Formula; System; Functional; Remark; Quadrupole coupling C_Q of ¹⁷O [MHz]; Field-gradient asymmetry η
melt-quenched amorphous InGaZnO4 (quench rate 270 K/ps); "O atom (bonded to 2 In, 1 Ga and 1 Zn; 2.75 Å from the defect) at interstitial H (charge -1; as H on metal; nearest metals Zn at 1.6 Å, Ga at 2.4 Å, Ga at 2.6 Å, Zn at 3.3 Å and Zn at 3.4 Å)"; r2SCAN meta-GGA; "such values missed their lab check; a learned potential made the glass; usually not the lowest form at this charge; includes a lasting rearrangement of the glass"; -1.35; 0.21